[HSE06] orthorhombic Pt5NiCu6 intermetallic [Immm, no. 71], (001)-oriented surface, film thickness 5.7 Å: vacuum work function = 5.15 eV
[LDA] tetragonal IS4Ti2Y (101) surface [P4/mmm, no. 123], film thickness 8.3 Å (remark: doubtful: the cells may differ in a second way, such as a distortion that only some of them made, so their differences needn't come from the stated change): vacuum work function = 4.99 eV